Simulation summary

Task: estimate the HSE06 result for Sc2Se4Sn (space group R-3m).
Answer: calculated VBM–CBM gap 1.27 eV

Task: estimate the HSE06 result for BrClCsO8Rb (space group R3m).
Answer: calculated VBM–CBM gap 5.86 eV

Task: estimate the HSE06 result for Cu4MgZr (space group F-43m).
Answer: calculated VBM–CBM gap 0.00 eV

Q: What does HSE06 give for N2NbSc (space group P6_3/mmc)?
A: The calculated VBM–CBM gap is 0.44 eV.